Calculated properties

| compound | symmetry | system | theory | remark | E_form [eV] |
|---|---|---|---|---|---|
| GaIn5As3Sb3 | Cm, No. 8 | neutral V_In center (site 1 of 5), 36-atom cell, from the pure elements | BEEF-vdW | doubtful: it includes the strain energy of another functional's geometry | 1.48 |
| Ga4Ni3Sr3 | R3m, No. 160 | neutral V_Ga center (6-fold site), 30-atom cell, from the pure elements | vdW-DF-cx | doubtful: it includes the strain energy of another functional's geometry | 1.97 |
| CuBa2O2F2 | I4/mmm, No. 139 | neutral Ba_Cu center, 35-atom cell, from the pure elements | SevenNet-l3i5 (machine-learned potential) | - | -0.30 |
| Zn3HgCdTe5 | P1, No. 1 | neutral Hg_i center, 30-atom cell, from the pure elements | r2SCAN | - | 1.85 |
| Pb4SSe3 | Pmm2, No. 25 | neutral Cu_i center, 32-atom cell, from the pure elements | HSE06 | doubtful: it includes the strain energy of another functional's geometry | 1.20 |
| IrNiGe2Si2 | R-3m | neutral Ir vacancy, 24-atom cell, from the pure elements | HSE06 | doubtful: it includes the strain energy of another functional's geometry | 2.18 |
| InAgPd2Sc4 | R-3m, No. 166 | neutral H_i center, 32-atom cell, from the pure elements | r2SCAN | - | -0.20 |
| SnGe11 | Pm, No. 6 | neutral V_Ge center (site 5 of 11), 24-atom cell, Sn-rich | SCAN | doubtful: it includes the strain energy of another functional's geometry | 2.71 |
| HfAg2RbCsSe4 | P2, No. 3 | neutral V_Hf center, 36-atom cell, from the pure elements | r²SCAN+D3(BJ) | doubtful: it includes the strain energy of another functional's geometry | 7.12 |
| cotunnite-type MnF2 | - | neutral Li_i center, 24-atom cell, Mn-rich | r2SCAN | not the ground state | 1.55 |
| ZnSc4MgO8 | R3m, No. 160 | neutral V_Sc center (6-fold site), 28-atom cell, from the pure elements | r²SCAN+D3(BJ)-ATM | - | 13.70 |
| AuAsS4 | P-1, No. 2 | neutral V_S center (site 2 of 4), 36-atom cell, from the pure elements | PBEsol | doubtful: it includes the strain energy of another functional's geometry | 0.86 |